Formula, Symmetry, Theory, Mean electron mass [m_e], measured
SrO, P4/nmm, DFT (LDA), 0.36, "SrO (Fm-3m): electron mass = 0.77 m_e (polaron, Hall mobility)"
GeSb₂S₂Te₂, R3m, DFT (LDA), 0.16, -